Computed values

amorphous InGaZnO4, O atom (bonded to 1 In, 1 Ga and 1 Zn; to 1 In and 2 Ga without the defect; 1.50 Å from the defect) at interstitial H (charge -1; as a hydroxyl; nearest metals Ga at 2.2 Å, Ga at 2.5 Å, Ga at 2.7 Å, Zn at 2.8 Å and In at 3.0 Å)
functional: r²SCAN
remark: not checked against measurements; a learned potential made the glass; metals trap two of the electrons, and in HSE06 such forms are almost never as stable as charge +1; includes a lasting rearrangement of the glass; without the cell's charged background, about 0.2 eV higher per unit of positive charge; with the core hole its sign may differ
O 1s BE shift (initial state only) vs. mean O BE of the defect-free film: -0.84 eV
initial-state contribution to the O 1s binding energy shift, referenced to the same atom with no defect present: -0.68 eV